Calculated properties

bismuth indate in Pna2_1 was studied in r2SCAN meta-GGA, where its longitudinal piezoelectric e constant maximised over direction equals 2.87 C/m², its effective d33 along the optimum direction equals 38.2 pC/N, its maximum shear piezoelectric coefficient d equals 40.5 pC/N, its magnitude of the hydrostatic piezoelectric strain constant equals 22.7 pC/N, its longitudinal g_max equals 145 mV m/N and its largest electromechanical coupling k_t² equals 31.5 %. As1 Sb1 Sr2 Zn1 in Cmc2_1 was studied in r2SCAN+rVV10 and r2SCAN, where its highest electromechanical coupling k² in the thickness-shear mode equals 9.0 %, its maximum e31,f equals 0.83 C/m² and its energy-harvesting figure of merit FOM_max equals 4.4 GPa. Within HSE06 with spin–orbit coupling, hole transport in F6 Mg1 Zn2 in P4_2/mnm is found to have a Seebeck coefficient α for a doping density of 1e+18/cm³ at 600 K of 828 uV/K, a Seebeck coefficient α for a doping density of 1e+19/cm³ at 600 K of 630 uV/K, a Seebeck coefficient α for a doping density of 1e+20/cm³ at 600 K of 431 uV/K and a Seebeck coefficient α for a doping density of 1e+21/cm³ at 600 K of 233 uV/K. Within r2SCAN meta-GGA, double perovskite Ba2YSbO6 in Fm-3m is found to have a hole Fröhlich coupling constant of 4.6 and an electron Fröhlich coupling constant of 2.2.